* hydrogen interstitial (H_i) in a-In-Ga-Zn-O with In:Ga:Zn = 2:1:2, 161-atom supercell, sample 2: DD-PBE0 + transition-state theory with r²SCAN prefactors (remark: a learned potential made the glass; the activation energy is too high, to judge by measurements) log10 D_0 (cm²/s), q = +1, 100–400 °C -0.5